Calculated properties

- Y4PdIn3 [P4/mmm, No. 123]: DFT-r2SCAN electron occupation of the 4d subshell per yttrium atom 2.0, centre of gravity of the occupied Y 4d states with respect to the Fermi energy -2.09 eV, electron occupation of the 4d subshell per palladium atom 9.3, centre of gravity of the occupied Pd 4d states with respect to the Fermi energy -3.42 eV, electron occupation of the 5s subshell per indium atom 1.2, centre of gravity of the occupied In 5s states with respect to the Fermi energy -5.84 eV
- Sc2Ir5Sb [Pbam, No. 55]: DFT-r2SCAN electron occupation of the 5p subshell per antimony atom 3.4, centre of gravity of the occupied Sb 5p states with respect to the Fermi energy -5.10 eV